RuO4 adsorbed on Mo(110), with half a layer of O in threefold hollows (2×1), coverage 0.89 per nm², intact | RPA@PBEsol//r²SCAN+rVV10 (remark: not checked against measurements; partly dissociated, with a bond stretched by over 18%; at best metastable, as a reacted form is lower in r2SCAN+rVV10; a bond of the surface opens) | adsorption energy (negative if bound) -6.61 eV
Si(OEt)4 adsorbed on chlorinated monoclinic HfO2(-111), with 2.3 terminal Cl and 6.9 bridging Cl per nm², molecularly adsorbed at 0.76 per nm² | HSE06-D3//r²SCAN+rVV10 (remark: not checked against measurements) | adsorption energy (negative if bound) -0.88 eV
trisilylamine adsorbed on fluorinated monoclinic ZrO2(-111), with 18.0 F per nm², coverage 0.75 per nm², intact | RPBE-D3//r²SCAN+rVV10 (remark: not checked against measurements; the surface is metastable, as it has a lower form; a bond of the surface opens) | adsorption energy (negative if bound) -0.57 eV
acetylacetonate species AlH2(acac) adsorbed on the (111) face of copper, acac: acetylacetonate | RPBE//rev-vdW-DF2 (remark: the same calculation in rev-vdW-DF2 missed its lab check; some starts fell apart, so it may be short-lived) | adsorption energy (negative if bound) -0.25 eV | formation energy (against Al(s), CH4(g), H2O(g) and H2(g)) 4.93 eV
BuOH adsorbed on α-cristobalite SiO2(101) with 4.9 single silanols per nm², molecularly adsorbed at 0.61 per nm² | r²SCAN+rVV10 (remark: this method missed its lab check) | adsorption energy (negative if bound) -0.98 eV
SiBr2Cl2* on Si-terminated TiSi2(021) (C49 phase, cell with a < c < b) | optB88-vdW//rev-vdW-DF2 (remark: the same calculation in rev-vdW-DF2 missed its lab check) | adsorption energy (negative if bound) -0.53 eV | formation energy (against HCl(g), SiH4(g), HBr(g) and H2(g)) -3.69 eV
CH3C(CH2)CH3* on Ru(10-11) | optB88-vdW//rev-vdW-DF2 (remark: the same calculation in rev-vdW-DF2 missed its lab check) | adsorption energy (negative if bound) -1.48 eV | formation energy (against CH4(g) and H2(g)) 1.79 eV
GaEt3 adsorbed on bare Si0.5Ge0.5(100), with buckled dimers (p(2×2)), molecularly adsorbed at 0.82 per nm² | HSE06-D3//r²SCAN+rVV10 (remark: the same calculation in r2SCAN+rVV10 missed its lab check; one random arrangement of the alloy; at best metastable, as a reacted form is lower in r2SCAN+rVV10) | adsorption energy (negative if bound) -1.32 eV
MgCp2 adsorbed on bare Si(100), with buckled dimers (p(2×2)), molecularly adsorbed at 0.85 per nm² | rev-vdW-DF2//r²SCAN+rVV10 (remark: the same calculation in r2SCAN+rVV10 missed its lab check; partly dissociated, with a bond stretched by over 18%) | adsorption energy (negative if bound) -1.96 eV
SiMe3Cl adsorbed on β-Si3N4(0001) with 6.0 OH and 6.0 NH per nm², coverage 0.67 per nm², intact | r²SCAN+rVV10 (remark: not checked against measurements; the surface is metastable, as it has a lower form) | adsorption energy (negative if bound) -0.46 eV
CH2/NH-terminated TiN(111), NH filling the next N layer, molecularly adsorbed at 1.08 per nm² | rev-vdW-DF2 (remark: not checked against measurements; an idealized termination; at best metastable, as a reacted form is lower in r2SCAN+rVV10) | adsorption energy (negative if bound) -2.64 eV
BuOH adsorbed on 4H-SiC(0001), with one OH on each top Si atom, molecularly adsorbed at 1.02 per nm² | ωB97M-V//r²SCAN+rVV10 (remark: not checked against measurements; an idealized termination) | adsorption energy (negative if bound) -0.66 eV
SiH3(NiPr2)/monolayer MoS2, freestanding, molecularly adsorbed at 0.72 per nm² | HSE06-D3//r²SCAN+rVV10 (remark: not checked against measurements) | adsorption energy (negative if bound) -0.74 eV
SiHBr3 on Si-terminated h-MoSi2(10-11) | optB88-vdW//rev-vdW-DF2 (remark: the same calculation in rev-vdW-DF2 missed its lab check) | adsorption energy (negative if bound) -0.63 eV | formation energy (against HBr(g), SiH4(g) and H2(g)) -3.00 eV
MeSH adsorbed on Co(0001), with a full layer of H in fcc hollows, molecularly adsorbed at 1.19 per nm² | r²SCAN+rVV10 (remark: not checked against measurements) | adsorption energy (negative if bound) -0.31 eV
GaMe3 adsorbed on bare Ge(100), with buckled dimers (p(2×2)), molecularly adsorbed at 0.78 per nm² | RPA@PBEsol//r²SCAN+rVV10 (remark: not checked against measurements; distant slab atoms move, so it may depend on the cell's size; at best metastable, as a reacted form is lower in r2SCAN+rVV10) | adsorption energy (negative if bound) -0.39 eV
NH2 adsorbed on fluorinated α-Al2O3(0001), with 15.3 bridging F per nm², coverage 0.73 per nm², intact | rev-vdW-DF2//r²SCAN+rVV10 (remark: not checked against measurements) | adsorption energy (negative if bound) -0.12 eV
SiH2Cl2 on unpassivated GaAs(110), molecularly adsorbed at 0.74 per nm² | RPBE-D3//r²SCAN+rVV10 (remark: the same calculation in r2SCAN+rVV10 missed its lab check; at best metastable, as a reacted form is lower in r2SCAN+rVV10) | adsorption energy (negative if bound) -0.42 eV
SiH2 adsorbed on bare NiSi(010), in the setting Pnma, whose b is the shortest axis, coverage 0.89 per nm², intact | vdW-DF2 (remark: not checked against measurements; the slab relaxes otherwise than in r2SCAN+rVV10; the thin slab distorts; the surface is metastable, as it has a lower form; at best metastable, as a reacted form is lower in r2SCAN+rVV10; a bond of the surface opens) | adsorption energy (negative if bound) -2.70 eV
Co(acac)2 adsorbed on Co/Si-terminated CoSi(100), acac: acetylacetonate | r²SCAN+rVV10//rev-vdW-DF2 (remark: the same calculation in rev-vdW-DF2 missed its lab check; may be bound too weakly, as this method favours another spin; the slab's lower magnetic state isn't used) | adsorption energy (negative if bound) -2.81 eV | formation energy (against Co(s), CH4(g), H2O(g) and H2(g)) 9.56 eV
Rh(acac)3 adsorbed on Rh(111) precovered with 5.7 CO per nm², 1.57 nm² cell, acac: acetylacetonate | r²SCAN+rVV10//rev-vdW-DF2 (remark: the same calculation in rev-vdW-DF2 missed its lab check on clean surfaces; the slab's lower magnetic state isn't used) | adsorption energy (negative if bound) -3.46 eV | change in adsorption energy from the clean surface (positive if weaker) -0.19 eV
NMe3 adsorbed on bare β-Mo2N(001), coverage 0.69 per nm², intact | rev-vdW-DF2 (remark: the same calculation in r2SCAN+rVV10 missed its lab check; the surface is metastable, as it has a lower form) | adsorption energy (negative if bound) -1.33 eV
SiH4 adsorbed on AlN(10-10), with one NH2 on each top Al and one H on each top N, coverage 1.08 per nm², intact | ωB97M-V//r²SCAN+rVV10 (remark: not checked against measurements) | adsorption energy (negative if bound) -0.29 eV
MoOCl4 adsorbed on bare anatase TiO2(101), coverage 0.86 per nm², intact | RPA+rSE@PBEsol//r²SCAN+rVV10 (remark: not checked against measurements; partly dissociated, with a bond stretched by over 18%; at best metastable, as a reacted form is lower in r2SCAN+rVV10) | adsorption energy (negative if bound) -2.12 eV